{"formula": "interstitial H in amorphous In-W oxide (In:W = 5:1)", "case": "165-atom sample no. 2", "xc": "r²SCAN + transition-state theory", "remark": "a learned potential made the glass; the activation energy is too high, to judge by measurements on In-Ga-Zn oxides", "common logarithm of the defect's effective diffusion coefficient in cm² s⁻¹, 100 °C, EF = EC, trapping at charge -1 included": -23.6, "common logarithm of the defect's effective diffusion coefficient in cm² s⁻¹, 200 °C, EF = EC, trapping at charge -1 included": -18.9, "common logarithm of the defect's effective diffusion coefficient in cm² s⁻¹, 300 °C, EF = EC, trapping at charge -1 included": -15.9, "common logarithm of the defect's effective diffusion coefficient in cm² s⁻¹, 400 °C, EF = EC, trapping at charge -1 included": -13.8}
{"formula": "interstitial H in amorphous In-Ga-Zn oxide (In:Ga:Zn = 1:3:2)", "case": "168-atom sample no. 1", "xc": "HSE06 (relaxed in HSE06) + transition-state theory with r²SCAN prefactors", "remark": "a learned potential made the glass; the activation energy is too high, to judge by measurements", "common logarithm of the defect's effective diffusion coefficient in cm² s⁻¹, 100 °C, EF = EC, trapping at charge -1 included": -19.1, "common logarithm of the defect's effective diffusion coefficient in cm² s⁻¹, 200 °C, EF = EC, trapping at charge -1 included": -15.4}